formula  case  theory  average relative displacement of anions and cations on polarization reversal [Å]  effective anion charge averaged over the switching path [e]
polar orthorhombic (Pca21) Hf0.5Zr0.5O2 with Ca on 3.12% of the cation sites and compensating vacancies on 1.56% of the O sites  (111) film at +1% biaxial strain, one quasi-random Zr16Hf15CaO63 cell, uniform polarization reversal through the tetragonal structure  r2SCAN+rVV10  0.512  -1.96
polar orthorhombic (Pca21) Hf0.5Zr0.5O2 with Ti on 6.25% of the cation sites  (001) film at +2% biaxial strain, one quasi-random Hf15Zr15Ti2O64 cell, uniform polarization reversal with the polar and spacer layers swapping roles  r2SCAN+rVV10  0.486  -1.87